Computed values

Calculations on an O atom (bonded to 1 Ga and 2 Zn; to 1 Ga and 3 Zn without the defect; 3.40 Å from the defect) at interstitial H (charge +1; as a hydroxyl; nearest metals Zn at 2.4 Å, Zn at 2.4 Å, Zn at 2.4 Å, Ga at 2.4 Å and In at 2.7 Å) in low-density a-InGaZnO4 (ρ = 5.53 g/cm³) with r²SCAN (remark: not checked against measurements; a learned potential made the glass; without the cell's charged background, about 0.2 eV higher per unit of positive charge; with the core hole its sign may differ) yield an O 1s BE shift (initial state only) vs. mean O BE of the defect-free film of -0.68 eV and a change in the atom's initial-state O 1s binding energy on introducing the defect of 0.04 eV.